Simulation summary

Within r2SCAN+rVV10, Tl2MgGeCl6 (No. 148) is found to have a nearest neighbours (Mg–Cl) of 2.49 Å, a nearest neighbours (Ge–Cl) of 2.63 Å and a nearest neighbours (Tl–Cl) of 3.20 Å.

Within DFT-r2SCAN, Zr2MnAu (No. 123) is found to have an electrons per atom (filled shells, Zr 4d) of 3.2, a band centre from the Fermi level (filled shells, Zr 4d) of -1.94 eV, an electrons per atom (filled shells, Mn 3d) of 5.6, a band centre from the Fermi level (filled shells, Mn 3d) of -2.76 eV, an electrons per atom (filled shells, Au 5d) of 9.6 and a band centre from the Fermi level (filled shells, Au 5d) of -5.26 eV.

Within DFT-r2SCAN, YbMn6Ge6 (No. 38) is found to have an energy of formation of -0.26 eV per atom.

Within DFT-r2SCAN, Pu3O4Te (P4/mmm) is found to have a site moments (O) of -0.05 μB and a site moments (Te) of -0.10 μB.